amorphous HfO2 bearing 6.7 fluorine atoms per square nanometer, C atom (bonded to 3 H and N; one of 6 alike) of intact adsorbed HfCp(NMe2)3, coverage 0.84 per nm² by r2SCAN ΔSCF on r2SCAN+rVV10 geometries (remark: not checked against measurements; one small patch, and a learned potential made the glass; the surface is metastable, as it has a lower form) -> ΔEB(C 1s) relative to C bound to one N and 3 H in gaseous (C5H5)Hf[N(CH3)2]3 0.37 eV, C 1s core-level shift in the initial-state approximation, referenced to C bonded to 3 H and N in gaseous tris(dimethylamido)cyclopentadienylhafnium 1.50 eV, C 1s final-state shift with respect to C bonded to 3 H and N in the free HfCp(NMe2)3 molecule -1.13 eV
α-cristobalite SiO2(101) with 4.9 single silanols per nm², C atom (in C3MnO3; bonded to O and Mn; one of 3 alike) of the adsorbed product of the step O-H* + Mn(MeCp)(CO)3 → O-Mn(CO)3* + MeCpH, coverage 0.61 per nm² by PBEsol ΔSCF on r2SCAN+rVV10 geometries (remark: not checked against measurements; the product may have lower forms; less sure, as electrons probably drifted into a level that the hole pulls down) -> core-level C 1s binding-energy shift (relative to C bonded to O and Mn in gaseous Mn(MeCp)(CO)3) 0.12 eV
hydroxylated α-Al2O3(0001) slab carrying 15.3 bridging OH groups per square nanometer of surface, C atom (in a molecule with no bond to the surface; bonded to 3 H and Al; one of 3 alike) of intact adsorbed Al2Me6, coverage 0.73 per nm² by r2SCAN ΔSCF on r2SCAN+rVV10 geometries (remark: not checked against measurements; partly dissociated, with a bond stretched by over 18%) -> core-level C 1s binding-energy shift (relative to C bonded to 3 H and Al in gaseous Al2Me6) -1.81 eV, initial-state part of the C 1s shift (relative to C bonded to 3 H and Al in gaseous Al2Me6) -0.93 eV, final-state (screening) part of the C 1s shift (relative to C bonded to 3 H and Al in gaseous Al2Me6) -0.88 eV